Within r2SCAN+rVV10, the band of the Si-O stretch of OH bonded to Si (one mode per cell) at the reacting site after the step O-H* + Ru(EtCp)(dmpd) → O-Ru(EtCp)* + Hdmpd (dmpd = 2,4-dimethylpentadienyl) on (101) surface of α-cristobalite SiO2 with 4.9 Q³ silanols/nm² (1.6 nm² cell) (remark: such values missed their lab check in r2SCAN+rVV10; the product may have lower forms) is found to have a harmonic wavenumber of 927 cm-1 and a harmonic wavenumber with D in place of H of 927 cm-1.
Co on Hf's site in HfZrO4 (Pc) (polar orthorhombic phase, Hf and Zr in alternate (001) planes, charge 0, spin 5/2, about C1 symmetry, nucleus: O with 1 Co at 1.96 Å and 2 Zr at 2.05 to 2.17 Å, 1.96 Å from the atom with the most spin) was studied in hybrid DFT (HSE06) (remark: a lower, rearranged state exists), where its isotropic ¹⁷O hyperfine coupling a equals -13.7 MHz, its axial ¹⁷O hyperfine coupling b (A∥ = a + 2b) equals -4.22 MHz, its quadrupole coupling eQVzz/h of ¹⁷O equals -2.95 MHz, its field-gradient asymmetry η equals 0.48, its net spin on the atom (in its Voronoi cell) equals 0.193 electrons and its net s spin on the atom (in its PAW sphere) equals 0.009 electrons.